Calculated properties

Crystal & Space group & System & Theory & Volume [Å^3/atom] \\
\hline
WMoAgAl₅ & P4/mmm & +1.2% biaxial strain in the (100) plane & LDA & 15.1 \\